compound; space group; theory; mean electron effective mass [m_e]; lab value
K₂LiMnO₄; C2/m; r2SCAN+U; 7.30; -
Li₂PbBeO₄; I-4; r2SCAN; 0.49; -
C₂H₄LiNaO₅; P-1; r2SCAN+rVV10; 3.60; -
K₂IrO₄; C2/m; r2SCAN; 4.40; -
Rb2Bi2O5; P1; r2SCAN; 1.90; -
Cs₃RhF₇; P4/mbm; r2SCAN; 38.00; -
Fr2GaAlSe4; C2; r2SCAN+rVV10; 0.30; -
FrTmHgSe₃; Cmcm; r2SCAN+rVV10; 0.26; -
Cu₂FeGeS₄; I-4; r2SCAN; 2.80; -
K₄CaF₆; R-3c; r2SCAN; 0.59; -
C17H22N2O2; P1; r2SCAN+rVV10; 1.90; -
Rb3ReBr2F6; C2/m; r2SCAN; 11.00; -
C₁₃H₁₅NO₄S; P2₁; r2SCAN+rVV10; 4.60; -
GaNpBr₄; Imma; r2SCAN+rVV10; 23.00; -
C₁₄H₁₀BrN₃; Cc; r2SCAN+rVV10; 3.10; -
Cs5NaBr6; C2/m; r2SCAN+rVV10; 0.40; -
rocksalt PbSe; -; HSE06 + spin-orbit coupling; 0.07; electron mass 0.07 m_e (300 K)
CuOF₂; C2/m; r2SCAN+rVV10; 8.10; -
NaYS₂; R-3m; r2SCAN; 0.58; -
Cu10Mn2Fe3Sn5S20; I222; r2SCAN; 2.70; -
NaB3SeO7; P21/c; r2SCAN; 11.00; -
spinel HgAl₂S₄; -; r2SCAN; 0.17; -
CsPmMo₂O₈; P-3m1; r2SCAN; 1.50; -
RbCoTiS₃; P2₁/m; r2SCAN; 1.20; -
Rb₂MoOF₅; I4mm; r2SCAN+U; 13.00; -
Zn2SiO4; Pnma; r2SCAN; 0.35; -
NdOCl; P4/nmm; r2SCAN; 0.52; -
CsRb₂MnO₄; I-42m; r2SCAN+U; 14.00; -
RbK₂PaS₄; P2/m; r2SCAN+rVV10; 9.10; -
BaCd₂P₂; P-3m1; r2SCAN+rVV10; 0.19; -
BaCaTe₄; P4/nbm; r2SCAN+rVV10; 0.49; -
spinel MnSc₂S₄; -; r2SCAN; 0.81; -